First-principles data

| Formula | Symmetry | System | Functional | Remark | Result | observed |
|---|---|---|---|---|---|---|
| InTa$_{7}$ | #225 | - | DFT-HSE06 | doubtful: the average over energy may be far from the value at the Fermi level itself, and can even change the other way | density of states within about 0.2 eV of the Fermi level 0.839 states/eV per atom | - |
| Pd$_{2}$V | #71 | under uniaxial strain of -0.8% in the [001] direction | DFT-r2SCAN | - | density of states within about 0.2 eV of the Fermi level 0.810 states/eV per atom; mean Fermi velocity 4.151 10⁵ m/s; energy relative to the unstrained cell 0.524 meV/atom; uniaxial stress, positive in tension -1.508 GPa | - |
| PdAl2 | Fm-3m | - | WC | - | density of states within about 0.2 eV of the Fermi level 0.384 states/eV per atom; mean Fermi velocity 10.63 10⁵ m/s | - |
| Sn$_{2}$ZrTe$_{6}$ | #148 | - | r²SCAN+D3(BJ) | - | density of states within about 0.2 eV of the Fermi level 0.630 states/eV per atom | - |
| GaPdAl | #187 | - | DFT-HSE06 | - | density of states within about 0.2 eV of the Fermi level 0.290 states/eV per atom; mean Fermi velocity 7.743 10⁵ m/s | - |
| IrTi$_{3}$Zr$_{2}$ | #166 | - | optB88-vdW | - | density of states within about 0.2 eV of the Fermi level 1.149 states/eV per atom | - |
| TlTa$_{3}$ | #123 | at p = 4.5 GPa | DFT-HSE06 | - | density of states within about 0.2 eV of the Fermi level 0.371 states/eV per atom; mean Fermi velocity 4.349 10⁵ m/s | - |
| 2H-NbS2 | P63/mmc | +2.4% biaxial strain in the (0001) plane | r²SCAN+rVV10 | - | density of states within about 0.2 eV of the Fermi level 1.003 states/eV per atom; energy relative to the unstrained cell 16.91 meV/atom; mean in-plane stress, positive in tension 5.462 GPa | - |
| V$_{2}$TiC | #63 | - | HISS+SOC | - | density of states within about 0.2 eV of the Fermi level 0.444 states/eV per atom | - |
| Ga$_{2}$InBAs$_{4}$ | #160 | -2.4% biaxial (0001) strain at constant perpendicular cell length | DFT (LDA) | - | density of states within about 0.2 eV of the Fermi level 0.035 states/eV per atom | - |
| Al$_{5}$Mo$_{3}$ | #65 | - | revTPSS | - | density of states within about 0.2 eV of the Fermi level 0.663 states/eV per atom | - |
| infinite-layer CuCaO$_{2}$ | - | - | rMS-RPBEl | - | density of states within about 0.2 eV of the Fermi level 0.175 states/eV per atom; mean Fermi velocity 6.819 10⁵ m/s | - |
| TaC | Cmcm | - | DFT (LDA) | - | density of states within about 0.2 eV of the Fermi level 0.268 states/eV per atom; mean Fermi velocity 7.178 10⁵ m/s | - |
| CoTiGe | #189 | (0001) in-plane biaxial strain of +3.6% | DFT (LDA) | doubtful: the average over energy may be far from the value at the Fermi level itself, and can even change the other way | density of states within about 0.2 eV of the Fermi level 0.889 states/eV per atom | - |
| SnGe | #186 | - | DFT (LDA) | - | density of states within about 0.2 eV of the Fermi level 0.046 states/eV per atom | - |
| PdTi$_{5}$ | #65 | under uniaxial strain of +2% in the [100] direction | DFT-r2SCAN | - | density of states within about 0.2 eV of the Fermi level 1.309 states/eV per atom; energy relative to the unstrained cell 2.234 meV/atom; uniaxial stress, positive in tension 1.857 GPa | - |
| antiperovskite AlGd$_{3}$C | - | (001) in-plane biaxial strain of -1.2% | optB88-vdW+U+SOC | - | density of states within about 0.2 eV of the Fermi level 0.513 states/eV per atom; largest spin moment on one atom 6.863 μB; largest orbital moment on one atom, in size 0.006 μB | - |
| CuCa$_{2}$O$_{3}$ | #71 | (100) in-plane biaxial strain of +2% | WC | - | density of states within about 0.2 eV of the Fermi level 0.123 states/eV per atom | - |
| SnNiCoMn | #216 | at the lattice parameters of MnCoNiAl | DFT-r2SCAN | - | density of states within about 0.2 eV of the Fermi level 0.515 states/eV per atom; mean Fermi velocity 4.298 10⁵ m/s; spin polarisation near the Fermi level -40.82 %; largest spin moment on one atom 3.598 μB | - |
| CoRbSe$_{2}$ | #119 | - | DFT-PBEsol | - | density of states within about 0.2 eV of the Fermi level 0.915 states/eV per atom | - |
| WMoSn | I4/mmm | +0.5% biaxial strain in the (001) plane | DFT-HSE06 | - | density of states within about 0.2 eV of the Fermi level 0.227 states/eV per atom; energy relative to the unstrained cell 0.993 meV/atom; mean in-plane stress, positive in tension 1.829 GPa | - |
| InAg$_{2}$ | #63 | (001) in-plane biaxial strain of -1.5% | v2-sregTM | - | density of states within about 0.2 eV of the Fermi level 0.289 states/eV per atom | - |
| NbWAl | I4mm | on the lattice of VWAl | SOGGA | - | density of states within about 0.2 eV of the Fermi level 0.545 states/eV per atom; mean Fermi velocity 4.103 10⁵ m/s; Drude plasma energy (mean over directions) 4.278 eV; Drude plasma energy (in the basal plane) 4.116 eV; Drude plasma energy (along c) 4.583 eV; resistivity times mean free path, ρλ (mean over directions) 12.85 10⁻¹⁶ Ω m² | - |
| Ta$_{2}$N | #194 | - | DFT (LDA) | - | density of states within about 0.2 eV of the Fermi level 0.506 states/eV per atom | - |
| PbSn$_{3}$Si$_{2}$ | #44 | - | BEEF-vdW | - | density of states within about 0.2 eV of the Fermi level 0.131 states/eV per atom | - |
| Bi$_{2}$Hg$_{2}$RbCs | #99 | - | optB88-vdW | - | density of states within about 0.2 eV of the Fermi level 0.410 states/eV per atom | - |
| Ag | - | +3% biaxial (111) strain at constant perpendicular cell length | DFT-PBEsol | - | density of states within about 0.2 eV of the Fermi level 0.274 states/eV per atom; mean Fermi velocity 13.91 10⁵ m/s; Drude plasma energy (mean over directions) 8.973 eV; Drude plasma energy (in the basal plane) 8.938 eV; Drude plasma energy (along c) 9.042 eV; resistivity times mean free path, ρλ (mean over directions) 8.649 10⁻¹⁶ Ω m² | unstrained Ag (Fm-3m): plasma energy 9.2 eV (Drude plasma energy), plasma energy 8.81 eV, plasma energy 9.2 eV (Drude fit with constant interband permittivity) |
| AuTa | #67 | - | DFT-PBEsol | - | density of states within about 0.2 eV of the Fermi level 0.706 states/eV per atom; mean Fermi velocity 4.807 10⁵ m/s; shear modulus (Hill average) 29.68 GPa; Young's modulus (Hill average) 84.82 GPa; Poisson's ratio (Hill average) 0.429; longitudinal speed of sound in a polycrystal 3.614 km/s | - |
| WCu$_{3}$As$_{2}$ | #115 | at the lattice parameters of CrCu$_{3}$As$_{2}$ | r²SCAN+SOC | - | density of states within about 0.2 eV of the Fermi level 0.305 states/eV per atom | - |
| Al$_{2}$Cu$_{3}$La | #191 | - | GAM | doubtful | density of states within about 0.2 eV of the Fermi level 0.480 states/eV per atom | - |
| AlY | #63 | - | SCAN+rVV10 | - | density of states within about 0.2 eV of the Fermi level 0.943 states/eV per atom; mean Fermi velocity 3.219 10⁵ m/s | - |
| In$_{2}$WZr$_{3}$C$_{2}$ | #156 | - | DFT-HSE06 | - | density of states within about 0.2 eV of the Fermi level 0.259 states/eV per atom | - |